DFT results

* Na₃OCl (space group #221), under biaxial strain of -1% in the (111) plane: TASK theoretical VBM–CBM gap 4.74 eV